Computed values

Mg2 O6 Si1 Ti1 in Cm by AM05 => polycrystalline shear modulus in the Voigt-Reuss-Hill approximation 61.35 GPa, aggregate Young's modulus Y (VRH) 155.7 GPa, VRH Poisson's ratio 0.269, longitudinal wave speed c_L in a polycrystal 7.627 km s⁻¹, v_t (polycrystal) 4.290 km s⁻¹
Bi2 Sb2 Se3 Te3 in Cm, -3% [010] uniaxial strain by PBE+D3(BJ) => ΔE vs. the undeformed cell 4.916 meV atom⁻¹, longitudinal stress in uniaxial tension (+) or compression (−) -1.778 GPa
Al2 Ni1 Ru1 in Fm-3m by MACE-MPA-0 (machine-learned potential) => longitudinal wave speed c_L in a polycrystal 6.756 km s⁻¹, v_t (polycrystal) 3.609 km s⁻¹, Θ_D (elastic) 513.5 K
YCd4SbO4 in P4/mmm by PBE => elastic stiffness coefficient c44 29.42 GPa, VRH Poisson's ratio 0.345, longitudinal wave speed c_L in a polycrystal 4.101 km s⁻¹, v_t (polycrystal) 1.995 km s⁻¹, Θ_D (elastic) 252.5 K
C6 Si5 Sn1 in P3m1 by GFN1-xTB (tight binding) => bulk elastic modulus 201 GPa
Ta3WVC5 in Imm2 by MACE-MPA-0 (machine-learned potential) => E_f -0.44 eV/atom
Li2Pt7Pd7 in C2 by PBEsol => mean atomic volume 14.3 Å³/atom
Al10 Nb1 W1 in R-3, +2% axial strain along [0001] at fixed cross-section by rSCAN => density of states within about 0.4 eV of the Fermi energy 0.211 states/eV per atom